Relaxed structures from a DFT study of In on P's site near the interface of Al2O3 on In-terminated InP(001)

They can include metastable forms and reference structures, such as a clean host or a free molecule. Learned potentials proposed many of the starting structures, and made any amorphous part.

A periodic cell (Al116H4In113O196P95, charge +1, net moment 1 μB), relaxed in HSE06:
524
Lattice="11.8136 11.8136 0 -11.8136 11.8136 0 0.3338 0.4991 31.6408" pbc="T T T"
In -5.479 5.611 0
In -5.403 17.61 0.015
O 7.829 10.908 0.136
In -11.319 11.938 0.091
In -2.86 3.052 0.165
In 2.723 3.351 0.243
In -0.316 6.271 0.168
O -3.978 10.777 0.176
In -0.856 18.329 0.172
In 0.362 11.582 0.374
In 5.932 11.998 0.375
In -5.853 11.673 0.519
In 2.98 14.515 0.475
In -0.513 15.561 0.547
In -3.03 9.08 0.913
In 8.822 9.34 1.003
In 2.822 20.791 0.952
In 3.014 8.988 1.11
P 4.497 16.354 1.548
P 4.5 4.785 1.553
P -4.491 13.525 1.648
P -1.534 4.63 1.703
P 7.452 13.541 1.739
P 1.544 1.711 1.818
P -4.605 7.351 1.795
P 7.41 7.419 1.824
P 1.234 19.144 1.814
P 1.357 7.353 1.883
P 10.662 10.758 1.912
P -1.316 10.545 1.996
P 1.524 13.17 1.993
P -7.376 10.491 2.076
P 4.68 10.518 2.054
In -5.927 15.109 3.114
In 2.953 17.766 3.139
In -0.002 3.172 3.2
In -2.927 12.074 3.197
In -0.075 14.84 3.219
In 5.947 15.004 3.193
In -2.735 17.839 3.23
In -2.994 6.02 3.273
In 3.055 6.03 3.275
In 8.988 12.101 3.254
In -5.912 8.884 3.403
In 6.053 8.896 3.428
In 0.055 8.968 3.418
In -8.853 12.125 3.39
In 0.086 20.886 3.351
In 3.095 11.895 3.478
P 1.537 4.573 4.718
P -4.372 10.496 4.673
P 7.536 10.526 4.728
P -7.257 13.573 4.715
P 1.501 16.308 4.665
P -4.355 16.421 4.672
P -1.428 1.754 4.786
P -4.437 4.586 4.786
P -1.494 7.487 4.769
P 4.451 7.522 4.816
P -10.251 10.548 4.818
P -1.496 13.451 4.788
P 4.554 13.506 4.768
P 4.345 19.257 4.757
P -1.4 19.396 4.784
P 1.555 10.431 4.868
In 0.041 0.223 6.226
In 3.022 3.144 6.226
In 0.062 6.054 6.212
In 6.003 6.053 6.214
In -2.923 9.041 6.21
In -5.836 11.997 6.17
In 0.026 11.97 6.226
In 6.02 11.982 6.21
In 2.996 14.928 6.209
In -2.945 14.962 6.225
In 0.095 17.864 6.17
In 5.906 17.879 6.244
In -2.927 3.158 6.269
In -8.817 9.028 6.257
In 3.028 8.998 6.337
In 8.953 9.061 6.256
P 1.543 1.677 7.701
P -1.424 4.622 7.719
P 4.499 4.613 7.699
P 1.51 7.525 7.734
P -4.415 7.575 7.681
P 7.445 7.575 7.688
P -7.314 10.531 7.674
P -1.447 10.496 7.699
P 4.521 10.531 7.711
P 10.409 10.55 7.72
P -4.388 13.458 7.697
P 1.517 13.458 7.684
P 7.444 13.464 7.732
P -1.42 16.427 7.666
P 4.449 16.402 7.714
P 1.517 19.358 7.701
In -2.875 17.918 9.149
In 0.061 3.144 9.182
In -2.908 6.12 9.157
In 3.023 6.074 9.182
In 0.033 9.033 9.175
In 5.977 9.042 9.183
In -5.861 9.059 9.173
In -8.8 11.999 9.161
In -2.9 11.993 9.171
In 3.007 11.999 9.164
In 8.932 12.004 9.203
In -5.851 14.949 9.172
In 0.045 14.949 9.153
In 5.952 14.952 9.178
In 3.002 17.902 9.177
In 0.053 20.856 9.168
P 4.5 7.552 10.649
P -4.377 10.523 10.648
P 1.503 10.533 10.63
P -7.336 13.487 10.641
P -1.417 13.471 10.642
P 4.467 13.488 10.645
P -4.363 16.451 10.622
P 1.499 16.45 10.637
P 7.436 16.455 10.631
P 4.49 19.371 10.644
P 1.516 22.351 10.636
P 1.52 4.64 10.655
P -1.43 7.566 10.661
P 7.447 10.521 10.658
P 10.41 13.483 10.669
P -1.415 19.383 10.652
In 3 3.164 12.098
In 5.999 6.102 12.139
In -2.906 9.043 12.119
In 2.971 9.024 12.059
In 8.917 9.035 12.121
In -5.827 12.04 12.102
In 0.047 12.002 12.147
In 5.983 12.038 12.1
In -2.877 14.989 12.087
In 2.983 14.984 12.09
In 8.934 15 12.095
In 5.987 17.925 12.141
In 2.974 20.84 12.068
In 0.053 6.106 12.152
In 11.872 12.001 12.158
In 0.052 17.918 12.151
P -7.347 10.514 13.476
P 4.459 10.513 13.47
P 1.51 1.743 13.593
P -1.413 4.618 13.63
P 4.493 4.617 13.582
P -4.321 7.554 13.641
P 1.519 7.608 13.623
P -1.464 10.521 13.61
P 10.354 10.519 13.611
P -4.352 13.548 13.562
P 1.495 13.558 13.587
P 7.456 13.551 13.56
P -1.419 16.429 13.624
P 4.478 16.434 13.575
P -4.318 19.364 13.643
P 1.518 19.421 13.624
In -8.769 12.033 14.912
In 3.032 12.032 14.903
In 3.009 6.087 15.035
In -5.822 9.143 14.959
In 5.983 9.14 14.954
In 8.912 12.077 15.045
In 3.004 17.899 15.038
In -0.042 9.01 15.107
In -2.902 12.074 15.051
In -5.858 14.962 15.07
In 5.942 14.965 15.061
In -0.039 20.825 15.111
In 0.036 3.17 15.159
In -2.853 6.055 15.161
In 0.024 14.984 15.159
In -2.854 17.862 15.165
P 4.602 7.563 16.431
P 1.405 10.724 16.369
P 7.262 10.755 16.446
P 4.626 13.272 16.448
P 4.609 19.373 16.426
P 1.408 22.543 16.367
P -4.543 10.751 16.46
P -7.165 13.263 16.456
P 1.571 4.67 16.584
P -1.427 13.447 16.636
P 10.396 13.444 16.627
P -4.384 16.372 16.637
P 7.423 16.378 16.621
P 1.553 16.491 16.583
P -1.32 7.434 16.728
P -1.324 19.25 16.725
In 2.959 9.094 17.436
In 2.971 20.913 17.42
In -3.006 9.099 17.523
In 8.8 9.102 17.509
In -8.757 14.73 17.661
In 3.025 14.731 17.656
In -5.492 6.421 17.951
In 6.314 6.418 17.953
In 0.321 0.447 18.149
In 0.31 12.251 18.146
In 8.824 14.781 18.127
In -2.993 14.772 18.159
O 1.489 19.756 18.337
In 0.477 6.147 18.434
O 1.484 7.934 18.359
In 6.026 12.153 18.44
In 0.468 17.974 18.436
In -5.772 12.151 18.462
O -4.526 8.095 18.591
O 7.276 8.102 18.574
O 1.496 2.032 18.777
O 1.476 13.838 18.788
O 7.732 13.225 19.127
O -4.07 13.212 19.173
O -7.391 15.118 19.17
O 4.399 15.133 19.155
H -2.217 4.011 19.268
O -9.122 10.132 19.276
O 2.671 10.126 19.292
O -3.205 10.221 19.34
O 8.607 10.226 19.323
H -2.223 15.812 19.302
O 3.339 5.971 19.673
Al 1.295 8.986 19.737
O 3.326 17.796 19.669
Al 1.308 20.816 19.71
O -6.182 10.257 19.797
O 5.615 10.255 19.79
O -7.495 12.494 19.776
O 4.3 12.493 19.755
O 0.662 4.598 19.906
Al -4.69 9.286 19.901
Al 7.115 9.292 19.884
O 0.639 16.4 19.897
Al 4.561 4.811 20.008
O -0.404 9.351 19.994
Al 4.549 16.639 19.995
O -5.779 17.629 19.957
O 6.028 17.635 19.954
O -0.393 21.168 19.967
O -0.326 11.794 20.065
O 11.507 11.796 20.065
Al 1.097 2.923 20.232
Al 1.076 14.731 20.244
Al -1.747 10.644 20.313
Al 10.077 10.656 20.288
Al -7.849 10.842 20.306
Al 3.951 10.842 20.306
O -0.115 6.951 20.622
O -0.115 18.761 20.598
Al 4.333 14.052 20.73
Al -7.456 14.038 20.766
Al 7.921 13.255 20.931
O -0.429 2.47 21.006
Al -3.887 13.241 20.984
Al 3.037 6.798 21.137
O 2.237 8.327 21.095
O 6.206 14.021 21.117
O -0.432 14.275 21.063
Al 3.031 18.616 21.137
O 2.238 20.145 21.07
O 2.566 2.928 21.227
O -5.591 13.999 21.166
O 2.555 14.753 21.219
O -2.323 12.263 21.345
O 9.486 12.275 21.296
Al 0.392 5.5 21.389
O -4.696 8.239 21.377
O 7.117 8.229 21.354
Al 0.388 17.312 21.373
Al -5.656 6.721 21.517
Al 6.157 6.709 21.52
Al -0.881 8.337 21.491
Al -0.867 20.158 21.465
O -2.276 9.54 21.595
O -7.098 15.827 21.6
O 4.7 15.847 21.59
O -2.269 21.35 21.56
Al -0.467 12.576 21.748
O -3.311 14.874 21.73
O 8.491 14.889 21.683
Al 11.346 12.605 21.753
O -8.664 10.665 21.957
O 3.132 10.667 21.972
Al -1.595 3.259 22.119
O 2.06 5.647 22.135
O 4.495 6.894 22.124
O 7.263 11.994 22.12
Al -5.146 15.49 22.145
Al 6.655 15.516 22.113
O 2.049 17.464 22.128
O 4.493 18.715 22.122
O -4.528 12.001 22.214
Al -1.589 15.073 22.177
O 4.224 13.009 22.335
O -0.949 4.895 22.393
O -7.565 12.988 22.385
O -0.94 16.716 22.392
O -10.61 12.729 22.549
O -4.931 17.257 22.549
Al 3.021 4.073 22.586
O -1.997 7.394 22.626
Al 8.438 8.572 22.627
Al 2.12 9.265 22.611
O 1.185 12.737 22.557
Al 3.027 15.9 22.577
O 6.867 17.278 22.554
O -1.984 19.209 22.604
Al 2.131 21.088 22.579
Al -3.379 8.587 22.676
O 0.3 9.063 22.673
O 0.314 20.877 22.651
Al 5.906 12.923 22.772
Al -5.892 12.914 22.87
Al 8.913 11.546 22.968
Al -2.886 11.564 23.048
Al -9.001 12.126 23.014
Al 2.806 12.154 22.981
O -0.992 11.494 23.204
O 10.808 11.479 23.157
O -0.894 2.338 23.457
Al -1.646 6.024 23.637
O -0.896 14.217 23.561
O -5.333 14.518 23.619
O 6.44 14.522 23.56
Al -1.618 17.855 23.631
O 2.874 19.957 23.741
O 1.562 3.73 23.751
O 2.852 8.11 23.763
O 8.491 9.998 23.789
O 1.584 15.545 23.751
Al 0.966 2.056 23.936
O 4.097 4.741 23.877
Al 3.763 6.555 23.947
O -3.29 10.008 23.859
O 4.091 16.577 23.893
Al -0.075 22.059 23.929
O -4.238 7.746 24.03
O 7.579 7.712 23.99
Al -0.087 10.229 23.967
Al 0.956 13.877 23.957
Al 3.811 18.415 23.95
O 8.782 12.937 24.136
O 1.736 10.325 24.229
Al -4.641 17.844 24.237
O 1.756 22.183 24.179
Al -4.686 6.067 24.261
O -3.008 12.942 24.253
O -2.968 5.242 24.47
O 6.088 12.286 24.539
O 2.735 13.027 24.547
O -2.919 17.022 24.463
O -0.182 6.37 24.597
O -9.061 13.027 24.569
O -0.141 18.198 24.568
O -5.69 12.296 24.665
Al 1.106 5.118 24.834
O 5.274 6.848 24.821
Al 7.284 13.572 24.756
Al 1.155 16.958 24.8
O 5.294 18.737 24.835
Al -4.514 13.595 24.862
Al 10.225 13.509 25.101
Al 2.334 8.953 25.226
Al 8.137 8.986 25.219
Al -1.568 13.538 25.194
Al 2.368 20.822 25.193
O 2.534 5.977 25.343
Al -3.671 8.997 25.294
O 2.554 17.878 25.328
O 0.199 1.489 25.412
O -0.858 9.605 25.422
Al 4.977 16.298 25.387
Al -6.819 16.38 25.379
O -5.074 16.606 25.438
O 6.694 16.59 25.409
O -0.864 21.42 25.362
O 6.306 9.586 25.501
O 0.218 13.294 25.461
O -5.466 9.619 25.634
O -2.394 19.443 25.714
O -2.428 7.642 25.793
Al -0.484 19.615 25.825
Al -3.389 4.167 25.909
Al -0.525 7.773 25.877
Al -3.327 16.004 25.933
O -1.686 3.367 25.995
Al 5.341 8.201 25.972
Al 6.058 11.261 25.969
Al 3.656 13.16 26.047
Al -6.434 8.213 26.061
Al -5.726 11.289 26.134
Al -8.144 13.219 26.077
O -7.23 14.796 26.14
O -1.618 15.208 26.13
O 7.755 14.331 26.208
O 4.497 14.758 26.182
O 3.666 8.735 26.339
O -8.119 8.833 26.32
O -3.983 14.362 26.319
O 1.2 20.198 26.329
O 0.975 4.308 26.422
O 1.178 8.324 26.373
O 1.079 16.158 26.402
O 9.689 12.331 26.479
O -2.083 12.358 26.623
O 4.545 11.768 26.698
O 8.523 9.783 26.8
Al 10.225 10.579 26.818
O -7.229 11.873 26.818
O -3.245 9.794 26.9
Al -1.561 10.548 26.895
Al 0.736 1.025 26.979
O 4.418 5.366 26.964
Al 0.713 12.812 27.025
Al 2.587 17.11 27.044
O 4.442 17.138 26.956
Al 2.547 5.105 27.096
Al -0.45 3.625 27.235
O -0.795 6.552 27.212
O -5.283 7.466 27.244
O 6.45 7.558 27.232
O -0.759 18.353 27.165
Al -2.514 18.535 27.208
O 0.234 23.038 27.185
Al -2.564 6.675 27.258
O 0.229 11.203 27.282
O 6.926 12.065 27.338
O 2.384 13.17 27.338
O -9.436 13.264 27.325
Al -0.303 15.494 27.292
O -3.281 5.093 27.458
O -4.863 12.136 27.504
O -3.227 16.949 27.462
Al 8.376 13.132 27.57
Al 2.541 8.077 27.722
Al -3.401 13.172 27.691
Al 2.576 20.024 27.707
Al 4.669 15.403 27.936
Al -7.083 15.508 27.88
O -0.293 2.034 28.035
O 1.876 6.431 28.078
Al 7.551 8.979 28.147
O -0.193 13.89 28.131
O 1.877 18.392 28.073
Al 5.447 6.406 28.228
Al 5.501 18.136 28.229
O 3.001 3.824 28.335
Al -4.15 8.933 28.267
O -1.075 21.363 28.338
O -1.024 9.466 28.432
O 2.957 15.888 28.429
Al 5.456 11.891 28.492
O 4.135 19.405 28.457
Al 0.229 6.157 28.553
O 4.085 7.582 28.558
O 5.929 9.824 28.551
Al -6.44 12.255 28.594
O 4.77 13.782 28.629
O 6.029 16.402 28.649
O -5.785 16.549 28.626
Al 0.234 18.105 28.564
O -3.063 19.405 28.57
O -3.009 7.53 28.684
O -5.716 9.687 28.685
O -6.959 13.964 28.663
O 8.457 14.513 28.719
Al 0.377 22.243 28.72
O -0.176 4.458 28.817
Al 0.406 10.359 28.786
O 1.979 21.424 28.811
O 1.937 9.449 28.885
O -3.542 14.624 28.941
Al 7.777 16.068 28.906
Al -4.081 16.298 28.895
O 0.185 16.335 28.855
O 9.209 12.201 29.045
Al 3.152 13.198 28.952
Al -8.784 13.782 28.957
O -2.561 12.361 29.227
O 3.765 11.6 29.309
O -8.118 12.002 29.393
Al 10.673 13.072 29.408
Al 5.151 8.594 29.544
Al -0.955 13.084 29.548
Al -6.673 8.539 29.558
O 8.341 9.661 29.631
Al 1.678 15.591 29.619
Al -1.932 20.382 29.564
Al -1.804 8.423 29.683
O -3.29 9.648 29.737
O -0.472 19.115 29.73
O -0.334 7.15 29.813
O -5.799 7.036 29.937
O 6.128 7.166 29.89
O -0.019 23.558 29.883
Al -8.808 10.544 29.968
Al -3.747 11.286 30.047
Al 8.055 11.315 30.032
O 0.11 11.712 29.965
O 6.453 12.069 29.987
O 1.702 2.187 30.149
Al 2.97 10.287 30.069
O -5.349 12.112 30.077
O 2.111 13.944 30.107
Al 0.533 3.522 30.177
O -3.782 4.79 30.624
O -3.809 16.7 30.624
O -0.943 2.523 30.712
O -7.697 9.359 30.686
O 4.16 9.227 30.797
H -7.596 14.934 30.817
O -1.107 14.236 30.906
In -3.161 14.688 31.062
O 1.239 4.77 31.204
O 1.762 16.262 31.237
O -1.63 20.512 31.314
O -1.483 8.419 31.436
O -9.726 10.837 31.425
O 2.118 10.685 31.525
H 4.731 13.868 31.636
